Computed values

Within HSE, TiTaO4 in #109 is found to have a largest local magnetic moment (spin contribution) of 0.674 μB.

Within LDA, a sheet of HfZrS3Se is found to have an electron affinity of 5.42 eV.

Sn3Ge8Si3 in #8 was studied in PET-OMat-S (machine-learned potential), where its mean atomic volume equals 25.4 A^3/atom.

Within GGA-PBE, Ni2GaBi in #31 is found to have a near-Fermi-level density of states (DOS, window half-width ≈ 0.2 eV) of 0.612 states/eV per atom.